DFT results

| formula | symmetry | system | theory | remark | result | measured |
|---|---|---|---|---|---|---|
| 4Hc-tantalum diselenide | P6₃mc | +6.75% [11-20]/[0001] shear strain | HSE06+D3(BJ) | - | theoretical Eg 0.0 eV | unstrained TaSe2 (phase not stated): band gap = 0 eV (a metal, no gap) |
| C4Br4S3 | P-1 | -1.5% biaxial strain in the (010) plane | r²SCAN+D3(BJ) | doubtful | hole eff. mass (directional harmonic avg.) 3.119 m0 | - |